- MgZn4S5 (space group R3m), biaxially strained by -3% in the (0001) plane: PBE+D3 hole mass (harmonic mean over directions) 0.507 m_e
- TaNbO5 (space group P2/m), biaxially strained by +2.25% in the (001) plane: GGA-PBEsol (remark: doubtful) hole mass (harmonic mean over directions) 5.309 m_e
- ZrS2 (space group I-42d): GGA-PBEsol (remark: doubtful) hole mass (harmonic mean over directions) 1.820 m_e
- Ga3AlP2Sb2 (space group Fmm2): GGA-PBE (remark: doubtful: the gap is so narrow that the bands may be inverted) hole mass (harmonic mean over directions) 0.078 m_e
- BN (boron nitride) (space group F-43m), pressure: 1.5 GPa: GFN1-xTB (tight binding) hole mass (harmonic mean over directions) 0.743 m_e
- Li2TaNbO6 (space group R3): DFT-LDA hole mass (harmonic mean over directions) 1.849 m_e
- SbSI (antimony sulfoiodide) (space group Pnma), ε_biax = +2% in the (001) plane, all other strains zero: PBE+D3(BJ) (remark: doubtful) hole mass (harmonic mean over directions) 0.522 m_e
- SrMg2N2 (space group P4mm), under uniaxial strain of -0.5% in the [100] direction: TPSS (remark: doubtful) hole mass (harmonic mean over directions) 1.191 m_e
- Hf2SSe3 (space group P-3m1), P-3m1 order with 25% unlike pairs: PBE+D3(BJ) (remark: doubtful: the gap is so narrow that the bands may be inverted) hole mass (harmonic mean over directions) 0.263 m_e
- Ge3Hf3N8 (space group R3): GGA-PBEsol hole mass (harmonic mean over directions) 1.287 m_e
- GeSi2N4 (space group Cc), ε_biax = -2.25% in the (001) plane, all other strains zero: GFN1-xTB (tight binding) (remark: doubtful) hole mass (harmonic mean over directions) 2.639 m_e
- YGaO3 (space group R-3c): GGA-PBE hole mass (harmonic mean over directions) 1.182 m_e